Calculated properties

Task: estimate the transition-state theory on r²SCAN+rVV10 (no better than guessing on published processes) result for the initial uptake of HfCl4 after the inhibitor trimethoxy(propyl)silane (100 Pa; a full layer wherever it stays) on bare Ru(0001) as against amorphous HfO2 with 6.7 × 10¹⁴ OH/cm² (precursor at 10 Pa) (remark: this method missed its lab check on sticking probabilities; first steps on ideal surfaces, not a film's selectivity; one patch of a glass that a learned potential made; the limits are for a further step that takes 1 s or no time; this approach missed its lab check on selectivity; uptake on Ru(0001) is rough).
Answer: lower limit of log10 of the uptake rate on Ru(0001) over that on HfO2 (150 °C) -0.8 and upper limit of log10 of the uptake rate on Ru(0001) over that on HfO2 (150 °C) 2.6